Calculated properties

Compound & System & Functional & Remark & Result \\
\hline
α-cristobalite SiO$_2$(101) slab with single (Q3) silanols at a coverage of 4.9 nm⁻² & surface O atom (bonded to H and Si, and to Sn of the adsorbate; donating an H bond to O; 0.1 Å below the adsorbate-free surface's top heavy atom) beside the adsorbed product of the step Sn-O-H* + Hf(NMe2)4 → Sn-O-Hf(NMe2)3* + HNMe2 (earlier: SnCl4 binds at O-H and loses Cl as HCl, then H2O replaces the grafted group's Cl with OH, releasing HCl (three times)), adsorbed at an areal density of 0.61/nm² & PBEsol ΔSCF on r2SCAN+rVV10 geometries & its lab check passed, but had no case like this; the product may have lower forms & core-level O 1s binding energy (from the vacuum level of the adsorbate-free surface, calibrated to one measured line) 539.24 eV; core-level O 1s binding-energy shift (relative to the substrate's own line) 1.29 eV \\
bare m-HfO$_2$(001) surface & surface O atom (bonded to 4 Hf; 2.9 Å below the adsorbate-free surface's top heavy atom) beside intact adsorbed acetylacetone (enol), adsorbed at an areal density of 0.95/nm² & HSE06 ΔSCF on r2SCAN+rVV10 geometries & its lab check passed, but had no case like this; the surface is metastable, as it has a lower form; at best metastable, as a reacted form is lower; a bond of the surface opens & core-level O 1s binding energy (from the vacuum level of the adsorbate-free surface, calibrated to one measured line) 535.92 eV; core-level O 1s binding-energy shift (relative to the substrate's own line) -0.12 eV \\
amorphous Al$_2$O$_3$ with 7.2 OH groups/nm² & surface O atom (bonded to H and Al, and to W of the adsorbate; 0.1 Å below the adsorbate-free surface's top heavy atom) beside intact adsorbed WF6, adsorbed at an areal density of 0.90/nm² & r2SCAN ΔSCF on r2SCAN+rVV10 geometries & its lab check passed, but had no case like this; one small patch, and a learned potential made the glass; the surface is metastable, as it has a lower form; a bond of the surface opens & core-level O 1s binding energy (from the vacuum level of the adsorbate-free surface, calibrated to one measured line) 538.17 eV; core-level O 1s binding-energy shift (relative to the substrate's own line) 2.14 eV; initial-state part of the O 1s shift (relative to the substrate's own line) 1.54 eV; final-state (screening) part of the O 1s shift (relative to the substrate's own line) 0.60 eV \\